Computed values

HSE06 gives Hf3V2Se10 in P-1 a largest atomic spin magnetic moment of 1.779 Bohr magnetons.